Compound, Space group, Method, Result
CaPdIn5, P4/mmm, r²SCAN, formation enthalpy -0.46 eV/atom
Cu3ZnV4O14, No. 1, r2SCAN+U, magnetization 0.040 T